{"compound": "pristine Co(0001)", "system": "reaction Ru(EtCp)(NC4H4) → Ru(EtCp)* + NC4H4* (Ru(EtCp)(NC4H4) = (ethylcyclopentadienyl)(pyrrolyl)ruthenium), supercell area 0.84 nm², p_gas = 10 Pa", "method": "transition-state theory on rev-vdW-DF2//r2SCAN+rVV10", "remark": "this method missed its lab check on sticking probabilities; crowded by its periodic images; from a constrained structure, not a true saddle; the adsorbed molecule has a nearly broken bond; with estimated vibrations", "log10 of the rate constant of the reaction from the adsorbed state in s⁻¹ (250 °C)": 4.2}
{"compound": "hydroxylated anatase-phase TiO2 (001), terminal OH site density 4.7 per nm²", "system": "reaction O-H* + InMe3 → O-InMe2* + CH4 (first ligand exchange), slab model with a 1.28 nm² lateral cell", "method": "transition-state theory on r2SCAN+rVV10", "remark": "this method missed its lab check on barriers", "log10 of the rate of crossing the barrier in s⁻¹ (from the gas at 1 Torr, per free site, 400 °C)": 4.4, "log10 of the rate constant of crossing the barrier in s⁻¹ (from the adsorbed state, 100 °C)": 9.3, "log10 of the rate constant of crossing the barrier in s⁻¹ (from the adsorbed state, 200 °C)": 10.1, "log10 of the rate constant of crossing the barrier in s⁻¹ (from the adsorbed state, 300 °C)": 10.6, "log10 of the rate constant of crossing the barrier in s⁻¹ (from the adsorbed state, 400 °C)": 11.0}
{"compound": "gas-phase reaction AlH2(CF3) → AlH2 + CF3", "method": "PBE0-D3(BJ)", "Al-C distance to the leaving ligand in the reactant [Å]": 2.030, "total Wiberg-Mayer bond order to the leaving ligand": 0.74, "relaxed force constant of the bond that breaks [N/m]": 197, "Bader charge on the leaving ligand in the reactant [e]": -0.81, "electronic dissociation energy to unrelaxed fragments [kJ/mol]": 346}
{"compound": "TiN(100) (clean surface)", "system": "reaction [C2H3O2]* + WF6 → F* + [C2H3O2]WF5* at a full inhibitor layer of acetic acid (bound by AcOH → C2H3O2* + ½ H2; 5.6 per nm²), 1.78 nm² of surface per supercell", "method": "optB88-vdW//r2SCAN+rVV10", "remark": "not checked against measurements; an unconfirmed saddle", "transition-state energy (relative to the separated reactants) [eV]": -0.22}
{"compound": "amorphous 2:2:1 indium-gallium-zinc oxide", "system": "O atom (bonded to 2 Ga and 1 Zn; 2.98 Å from the defect) at interstitial H (charge +1; as a hydroxyl; nearest metals Ga at 2.3 Å, Ga at 2.5 Å, Zn at 2.6 Å, In at 2.7 Å and Zn at 3.2 Å)", "method": "r²SCAN", "remark": "not checked against measurements; a learned potential made the glass; without the cell's charged background, about 0.2 eV higher per unit of positive charge; with the core hole its sign may differ", "initial-state O 1s binding-energy shift (relative to its element's mean in the defect-free film) [eV]": 0.38, "initial-state O 1s binding-energy shift (relative to the same atom without the defect) [eV]": 0.17}
{"compound": "amorphous 3:1:2 indium-gallium-zinc oxide", "system": "O atom (bonded to 3 In and 1 Ga at 1.93 to 2.58 Å), melt-quench model no. 6, without defects", "method": "r²SCAN", "remark": "such values missed their lab check; a learned potential made the glass; the sign means little, as η is near 1", "quadrupole coupling C_Q of ¹⁷O [MHz]": -2.64, "field-gradient asymmetry η": 0.96}
{"compound": "amorphous oxide of In and Ga in the atomic ratio 3:1", "system": "O atom (bonded to 3 In; to 4 In without the defect; 2.69 Å from the defect) at an O vacancy holding one H (charge +1; as H on metal; the missing O was bonded to 3 In and 1 Ga; nearest metals In at 2.1 Å, In at 2.4 Å, In at 2.5 Å, Ga at 3.2 Å and Ga at 3.4 Å)", "method": "LAK on r2SCAN geometries", "remark": "such values missed their lab check; a learned potential made the glass; includes a lasting rearrangement of the glass", "quadrupole coupling C_Q of ¹⁷O [MHz]": 4.63}
{"compound": "CH3CH(CH3)NCHCHNC(CH2)CH3 adsorbate on the Al/Ni-terminated NiAl(110) facet", "method": "rev-vdW-DF2", "shortest bond from adsorbate C to surface Ni [Å]": 2.07, "shortest bond from adsorbate C to surface Al [Å]": 2.42, "shortest bond from adsorbate N to surface Al [Å]": 1.92, "shortest bond from adsorbate N to surface Ni [Å]": 2.09, "longest C-C bond length within the adsorbate [Å]": 1.53, "longest C-N bond length within the adsorbate [Å]": 1.50}
{"compound": "a single Mo adatom on Rh(100)", "method": "r2SCAN+rVV10", "remark": "the program warned about an electronic state", "distance to the nearest Rh atom (at its lowest site) [Å]": 2.37, "height above the clean surface's outermost atom (at its lowest site) [Å]": 1.49, "Bader charge (at its lowest site) [e]": 0.79, "magnitude of its Hirshfeld spin moment (at its lowest site) [μB]": 0.00}
{"compound": "amorphous indium-hafnium-zinc oxide with a cation ratio of In:Hf:Zn = 3:1:2", "method": "r²SCAN", "remark": "a learned potential made the glass; not checked against measurements", "share of Hf atoms with coordination number 5 [%]": 2, "share of Hf atoms with coordination number 6 [%]": 68, "share of Hf atoms with coordination number 7 [%]": 30}
{"compound": "unsupported (011) nanosheet comprising 8 cationic layers of orthorhombic Pca21-HfO2", "system": "polar axis along c, 5 H2O adsorbed on each surface per 37 Å² cell", "method": "r2SCAN+rVV10", "remark": "not checked against measurements", "mean bond length of OH bound to 3 cations (at the polarization's positive face) [Å]": 2.23, "mean Bader charge of OH bound to 3 cations (at the polarization's positive face) [e]": -0.68, "mean Bader charge of H2O bound to no cations (at the polarization's positive face) [e]": -0.01, "mean bond length of H2O bound to 1 cation (at the polarization's positive face) [Å]": 2.27, "mean Bader charge of H2O bound to 1 cation (at the polarization's positive face) [e]": -0.01}
{"compound": "initially clean Si(100)-p(2×2) with buckled dimers after adsorption of 6.8 Cl atoms per nm²", "system": "reaction 1/2 Cl2(g) → Cl(surface), periodic surface cell, 1.18 nm² in area", "method": "RPBE//r2SCAN+rVV10", "remark": "r2SCAN+rVV10 missed its lab check on metals", "mean reaction energy (from zero up to this coverage) [eV]": -2.36, "mean reaction energy (from 5.1 per nm² up to this coverage) [eV]": -2.34}
{"compound": "dissociation of adsorbed AlH3Br into adsorbed AlH3 and Br on W(110)", "method": "rev-vdW-DF2", "remark": "this method missed its lab check", "activation barrier from the adsorbed reactant [eV]": 0.48}
{"compound": "reaction Co(acac)3(g) + AlH3(N(CH3)3)(g) → CoAl(s) + 11/2 C2H4(g) + HCN(g) + 6 CO(g) + 5 H2(g)", "system": "acac: acetylacetonate", "method": "RPBE//rev-vdW-DF2", "remark": "this method missed its lab check, putting depositions too far uphill", "electronic reaction energy [eV]": 9.22, "reaction free energy with each gas at 1 bar (200 °C) [eV]": -3.63, "reaction free energy with each gas at 1 bar (300 °C) [eV]": -5.94, "reaction free energy with each gas at 1 bar (400 °C) [eV]": -8.25}
{"compound": "hydroxylated α-Al2O3(1-102) surface with 4.1 terminal and 4.1 bridging OH groups per nm²", "system": "surface Al atom (bonded to 5 O, and to Cl of the adsorbate; 1.7 Å below the adsorbate-free surface's top heavy atom; one of 2 alike) beside the adsorbed product of the step O-H* + HfCl4 → O-HfCl3* + HCl, surface coverage 0.82 nm⁻²", "method": "PBEsol ΔSCF on r2SCAN+rVV10 geometries", "remark": "its lab check passed, but had no case like this; its calibration, in a metal, may not carry over; the product may have lower forms", "core-level Al 2p3/2 binding energy (from the vacuum level of the adsorbate-free surface, calibrated to one measured line) [eV]": 78.82}
{"compound": "pristine RuAl (110) facet", "system": "surface Ru atom (bonded to 6 Al and 4 Ru, and to C of the adsorbate; 0.1 Å above the adsorbate-free surface's top heavy atom; one of 2 alike) beside reacted ZnMe2 (split into CH3Zn (on Ru) and CH3 (on Al and Ru)), surface coverage 1.00 nm⁻²", "method": "r2SCAN on r2SCAN+rVV10 geometries", "remark": "other products may be lower", "Bader charge of Ru (ground state) [e]": -1.53, "Bader charge of Ru (with the core hole, counting its charge) [e]": -1.40}
{"compound": "In substituting for one Ti atom at a depth of 4.0 Å in Al-terminated Al3Ti(110)", "method": "BEEF-vdW on rescaled rev-vdW-DF2 geometries", "remark": "the same calculation in rev-vdW-DF2 missed its lab check on pure metals", "substitution energy (In taken from gaseous InH3 minus 3/2 H2, Ti returned to solid Ti) [eV]": 0.32}
{"compound": "isolated neutral Ne–Bi diatomic system", "system": "collision treated classically, repulsive wall only, lowest state found, as a function of relative translational energy", "method": "scalar-relativistic r2SCAN", "remark": "not checked against measurements", "momentum-transfer cross section (at 100 eV) [Å²]": 3.81, "momentum-transfer cross section (at 300 eV) [Å²]": 2.32, "momentum-transfer cross section (at 1000 eV) [Å²]": 1.17, "momentum-transfer cross section (at 3000 eV) [Å²]": 0.578}
{"compound": "amorphous In-Ga-Zn oxide (In:Ga:Zn = 2:3:1)", "system": "O atom (bonded to 3 Ga; 3.57 Å from the defect) at an O vacancy (charge +2; the missing O was bonded to 1 In, 2 Ga and 1 Zn; nearest metals Ga at 1.9 Å, Ga at 2.2 Å, Zn at 2.3 Å, In at 2.7 Å and Ga at 3.0 Å)", "method": "HSE06 on r2SCAN geometries", "remark": "such values missed their lab check; a learned potential made the glass", "quadrupole coupling C_Q of ¹⁷O [MHz]": 5.52}
{"compound": "β-Si3N4(0001) bearing 6.0 NH2 groups and 6.0 NH groups per nm²", "system": "reaction Ru(chd)(CO)3 → Ru(chd)(CO)2* + CO (neutral ligand's displacement; chd = 1,3-cyclohexadiene), slab model with a 1.50 nm² lateral cell", "method": "HSE06-D3(BJ)//r2SCAN+rVV10", "remark": "not checked against measurements", "adsorption energy before reaction (negative if bound) [eV]": -0.65, "reaction energy (from the separated reactants to the separated products) [eV]": 0.34, "reaction energy (from the separated reactants to the separated products, at the best site found) [eV]": 0.28, "reaction energy (from the separated reactants to the adsorbed products, before desorption) [eV]": 0.27, "desorption energy of the gaseous product [eV]": 0.08}
{"compound": "the fcc Cu(111) / Hf-terminated CuAl2-type Hf2Si(110) junction", "system": "listed from the bottom up, matched at 13:3 surface cells, strained by up to 0.9%, each crystal's close-packed rows turned from the last one's by 11°", "method": "r²SCAN", "remark": "an idealized interface", "interlayer spacing (between the lower Cu and the upper Hf2Si) [Å]": 0.61, "shortest Cu-Si distance (between the lower Cu and the upper Hf2Si) [Å]": 2.33, "shortest Cu-Hf distance (between the lower Cu and the upper Hf2Si) [Å]": 2.67}
{"compound": "3C-SiC:P (F-43m, 1.56% of C sites, [P] = 7.6×10²⁰ cm⁻³)", "system": "periodic neutral impurities, r2SCAN lattice of the undoped host, spin-orbit coupling neglected", "method": "TASK on r2SCAN geometries", "remark": "the same calculation in HSE06 missed its lab check", "theoretical change in the band gap (undoped host with as many electrons in jellium) [eV]": -0.023, "optical effective mass (undoped host with as many electrons in jellium) [m_e]": 0.321, "unscreened plasma energy (undoped host with as many electrons in jellium) [eV]": 1.80}
{"compound": "InGaZnO4 with an amorphous structure", "system": "O atom (bonded to 1 In and 2 Ga; 3.95 Å from the defect) at interstitial H (charge +1; as a hydroxyl; nearest metals Ga at 2.5 Å, In at 2.6 Å, In at 2.7 Å, In at 2.9 Å and Ga at 2.9 Å)", "method": "r²SCAN", "remark": "such values missed their lab check; a learned potential made the glass; includes a lasting rearrangement of the glass", "quadrupole coupling C_Q of ¹⁷O [MHz]": 4.46, "field-gradient asymmetry η": 0.47}
{"compound": "rutile polymorph of TiO2", "system": "(101) film strained 50% of the way to the lattice of RhO2, space group P21/c, the ideal rutile cell's axes", "method": "PBEsol on r2SCAN+rVV10 geometries", "remark": "this method missed its lab check", "optical permittivity along a": 7.50, "optical permittivity along b": 7.39, "optical permittivity along c": 8.81}
{"compound": "TiC(100) (clean surface)", "system": "reaction MoF6 → MoF4* + F* + F* (in which further bonds part too), supercell area 1.21 nm², p_gas = 10 Pa", "method": "transition-state theory on optB88-vdW//r2SCAN+rVV10", "remark": "r2SCAN+rVV10 missed its lab check on sticking probabilities; a lower path may exist; other bonds change too; the saddle covers only part of the step; the saddle may be that of another motion", "log10 of the net rate per site in s⁻¹, ignoring competing reactions (150 °C)": 4.2, "log10 of the net rate per site in s⁻¹, ignoring competing reactions (250 °C)": 4.2, "log10 of the net rate per site in s⁻¹, ignoring competing reactions (350 °C)": 4.2, "log10 of the net rate per site in s⁻¹, ignoring competing reactions (450 °C)": 4.1}
{"compound": "an isolated pair of neutral O and Kr atoms", "system": "lowest electronic state found, spin-unrestricted", "method": "scalar-relativistic r2SCAN", "expectation value of S² (0.15 Å apart)": 2.00, "expectation value of S² (0.2 Å apart)": 2.00, "expectation value of S² (0.25 Å apart)": 0.81, "expectation value of S² (0.3 Å apart)": 0.00, "expectation value of S² (0.35 Å apart)": 0.00, "expectation value of S² (0.4 Å apart)": 0.55}
{"compound": "bare Mo(110) surface", "system": "Ge atom (in GeH; bonded to H, and to 4 Mo of the surface) of reacted GeH4 (split into GeH (on Mo) and 3 × H (on Mo)), surface coverage 0.89 nm⁻²", "method": "r2SCAN+rVV10", "remark": "other products may be lower", "bond length Ge-H [Å]": 1.53, "shortest bond length Ge-Mo (to the surface) [Å]": 2.50, "longest bond length Ge-Mo (to the surface) [Å]": 2.94, "height above the adsorbate-free surface's top heavy atom [Å]": 1.9}
{"compound": "the reaction Ru(chd)(CO)3* → Ru(CO)3* + chd* on Ru/Si-terminated CsCl-type RuSi(110)", "system": "chd: 1,3-cyclohexadiene", "method": "optB88-vdW//rev-vdW-DF2", "remark": "the same calculation in rev-vdW-DF2 missed its lab check; the path may rise further; only an estimate, as no saddle converged", "activation barrier from the adsorbed reactant [eV]": 0.27, "energy of the transition state relative to the gas-phase reactant [eV]": -0.46}
{"compound": "Sn on In's site with added H near the interface of amorphous HfO2 on amorphous In2O3", "system": "6.6 Å into the amorphous In2O3 from interface 1", "method": "HSE06", "remark": "one site in one model; shallow levels aren't counted", "stable charge across the gap of amorphous In2O3 [e]": 2}
{"compound": "AlMe3 adsorbed on bare GaP(110)", "system": "coverage 0.80 per nm², intact", "method": "ωB97M-V//r2SCAN+rVV10", "remark": "the same calculation in r2SCAN+rVV10 missed its lab check; counts from the monomer, though the vapour can be largely dimers", "adsorption energy (negative if bound) [eV]": -1.38}
{"compound": "wurtzite GaN with Ca on 8.33% of the cation sites and Hf on 8.33% of the cation sites", "system": "(0001) film at 0% biaxial strain, one quasi-random Ga40Ca4Hf4N48 cell", "method": "r²SCAN", "remark": "not checked against measurements", "electromechanical coupling kt² [%]": 3.3}
{"compound": "single Sn atom on free-standing pristine h-BN monolayer", "method": "r2SCAN+rVV10", "remark": "not checked against measurements; assumes that the spin changes freely", "barrier to pass through the sheet from where it lands [eV]": 8.81}